Computed values

Task: estimate the DFT-LDA result for Pb2MgMoO6 [I4/m] (-3% biaxial strain in the (001) plane).
Answer: energy relative to the unstrained cell 15.38 meV/atom and mean in-plane stress, positive in tension -7.008 GPa

Q: What does PET-MAD-S 1.6 (machine-learned potential) give for tetragonal InRuZrMg [#99] (uniaxial [110] strain of +3%, laterally clamped)?
A: The energy relative to the unstrained cell is 8.387 meV/atom and the uniaxial stress, positive in tension is 4.615 GPa.

Q: What does MACE-MPA-0 (machine-learned potential) give for rhombohedral BiK<sub>2</sub>SbO<sub>6</sub> [#146] (-4.5% equibiaxial strain in (10-10), other strain components zero)?
A: The energy relative to the unstrained cell is 32.70 meV/atom and the mean in-plane stress, positive in tension is -7.695 GPa.

Q: What does PET-OMat-S (machine-learned potential) give for rhombohedral In<sub>4</sub>P<sub>2</sub>NSb [#160] ((0001) in-plane biaxial strain of +1%)?
A: The energy relative to the unstrained cell is 1.570 meV/atom and the mean in-plane stress, positive in tension is 0.947 GPa.

Task: estimate the PET-MAD-S 1.6 (machine-learned potential) result for Ta3Al5 [Pmmm] (+1.5% shear strain between [010] and [001]).
Answer: energy relative to the unstrained cell 1.112 meV/atom and shear stress 1.373 GPa

Q: What does LAK give for W7Nb [P-4m2] (+0.8% uniaxial strain along [100])?
A: The energy relative to the unstrained cell is 1.492 meV/atom and the uniaxial stress, positive in tension is 3.736 GPa.

Q: What does vdW-DF-cx give for tetragonal ZnMgO<sub>2</sub> [#123] ((001) in-plane biaxial strain of +1.5%)?
A: The energy relative to the unstrained cell is 4.040 meV/atom and the mean in-plane stress, positive in tension is 4.329 GPa.

Task: estimate the GGA-PBEsol result for vacancy-ordered double perovskite PtK<sub>2</sub>Br<sub>6</sub> [#225] (+3% equibiaxial strain in (001), other strain components zero).
Answer: energy relative to the unstrained cell 6.897 meV/atom and mean in-plane stress, positive in tension 1.158 GPa

Q: What does MACE-MPA-0+D3(BJ) (machine-learned potential) give for rhombohedral AlInO<sub>3</sub> [#161] ((11-20) in-plane biaxial strain of +1%)?
A: The energy relative to the unstrained cell is 1.893 meV/atom and the mean in-plane stress, positive in tension is 2.895 GPa.

Q: What does MACE-MPA-0 (machine-learned potential) give for rhombohedral SiGe [#160] ((11-20) in-plane biaxial strain of -3%)?
A: The energy relative to the unstrained cell is 20.82 meV/atom and the mean in-plane stress, positive in tension is -5.233 GPa.

Task: estimate the MACE-MPA-0 (machine-learned potential) result for nickeline (NiAs) ((0001) in-plane biaxial strain of -3%).
Answer: energy relative to the unstrained cell 23.78 meV/atom and mean in-plane stress, positive in tension -8.037 GPa

Q: What does GGA-PBE give for hexagonal Sn<sub>2</sub>KAsBr<sub>2</sub> [#187] (under +3.6% shear between [0001] and [11-20])?
A: The energy relative to the unstrained cell is 2.140 meV/atom and the shear stress is 0.582 GPa.

Task: estimate the GGA-PBEsol result for trigonal ZnCd<sub>2</sub>MgS<sub>4</sub> [#156] (+1.5% equibiaxial strain in (0001), other strain components zero).
Answer: energy relative to the unstrained cell 3.843 meV/atom and mean in-plane stress, positive in tension 1.984 GPa

Q: What does DFT-LDA give for orthorhombic Sn<sub>2</sub>In<sub>3</sub> [#69] ((001) in-plane biaxial strain of +1.6%) (remark: doubtful)?
A: The energy relative to the unstrained cell is 1.433 meV/atom.

Task: estimate the PET-OMAD-S (machine-learned potential) result for InAl4P2As3 [R3m] (-1% uniaxial strain along [0001]).
Answer: energy relative to the unstrained cell 0.820 meV/atom and uniaxial stress, positive in tension -1.161 GPa

Q: What does PBE+D3(BJ) give for rhombohedral GaS [#166] (uniaxial [1-100] strain of -3%, laterally clamped)?
A: The energy relative to the unstrained cell is 7.263 meV/atom and the uniaxial stress, positive in tension is -3.403 GPa.